Computed values

Task: estimate the HSE06 result for calcium magnesium dioxide in No. 152.
Answer: calculated lowest direct band-gap energy E<sub>dir</sub> 5.140 eV

Q: What does r²SCAN give for Zn<sub>4</sub>BeS<sub>5</sub> in No. 119 (-1.2% biaxial strain in the (001) plane)?
A: The calculated lowest direct band-gap energy E<sub>dir</sub> is 3.110 eV.

Task: estimate the B1WC result for PbZn2CdSe2Te2 in Cm.
Answer: calculated lowest direct band-gap energy E<sub>dir</sub> 2.140 eV

Task: estimate the EV93 result for orthorhombic antimony(III) selenide in No. 62 (+2% uniaxial strain along [001]).
Answer: calculated lowest direct band-gap energy E<sub>dir</sub> 1.275 eV
Experimentally, unstrained Sb2Se3 (orthorhombic, Pnma) has a smallest direct gap of 1.17 eV (298 K).

Task: estimate the MS2 result for ordered K<sub>0.5</sub>Li<sub>0.5</sub>InSe<sub>2</sub> in No. 82.
Answer: calculated lowest direct band-gap energy E<sub>dir</sub> 1.857 eV

Task: estimate the SOGGA result for AsF<sub>4</sub> in No. 1 (at 4.5 GPa).
Answer: calculated lowest direct band-gap energy E<sub>dir</sub> 4.505 eV

Q: What does WC give for MgCdSe2 in P-4m2 (-1.2% biaxial strain in the (001) plane)?
A: The calculated lowest direct band-gap energy E<sub>dir</sub> is 1.391 eV.

Q: What does r2SCANh give for zinc-blende gallium mononitride in No. 216?
A: The calculated lowest direct band-gap energy E<sub>dir</sub> is 2.842 eV.
Measurements on GaN (F-43m) find a band gap of 3.3 eV (zincblende, 0 K).

Q: What does HSE12 give for NiAs-type MgSe in P63/mmc (+1% biaxial strain in the (0001) plane)?
A: The calculated lowest direct band-gap energy E<sub>dir</sub> is 3.606 eV.
In the lab, unstrained MgSe (zincblende, F-43m) shows a band gap of 4.0 eV.

Q: What does SCAN0 give for Ga<sub>4</sub>InAgS<sub>4</sub>Se<sub>4</sub> in No. 111 (+0.75% shear strain between [110] and [001])?
A: The calculated lowest direct band-gap energy E<sub>dir</sub> is 2.499 eV.

Task: estimate the GW (G0W0@r2SCAN) result for cristobalite-type BAsO4 in I-4 (-2.4% biaxial strain in the (110) plane).
Answer: calculated lowest direct band-gap energy E<sub>dir</sub> 8.393 eV

Q: What does HSE06 give for AlCdPSe in No. 160?
A: The calculated lowest direct band-gap energy E<sub>dir</sub> is 2.359 eV.

Q: What does HSE06 give for strontium carbonate in No. 160 (+1.5% uniaxial strain along [0001])?
A: The calculated lowest direct band-gap energy E<sub>dir</sub> is 6.402 eV, the E<sub>strain</sub> is 0.225 meV/atom and the uniaxial stress (tension positive) is 0.683 GPa.

Task: estimate the HSE06 result for In3GaP2As2 in Amm2.
Answer: calculated lowest direct band-gap energy E<sub>dir</sub> 0.773 eV

Q: What does HSE06 give for B<sub>2</sub>PSb in No. 160 (+1.5% biaxial strain in the (11-20) plane)?
A: The calculated lowest direct band-gap energy E<sub>dir</sub> is 2.054 eV.

Q: What does HSE06 give for CsSrScI6 in P312?
A: The calculated lowest direct band-gap energy E<sub>dir</sub> is 3.831 eV.